Calculated properties

We ran DD-PBE0 on HSE06 geometries on Cr on B's site in BN (F-43m) (charge -2, spin 5/2, about Td symmetry, nucleus: Cr with 4 N at 1.88 Å, part of the defect and with the most spin) (remark: transition-metal guests' couplings missed their lab check; the orbital term is left out, and may be large) and found that its isotropic ⁵³Cr hyperfine coupling a is 13.8 MHz and its axial ⁵³Cr hyperfine coupling b (A∥ = a + 2b) is 0.00 MHz.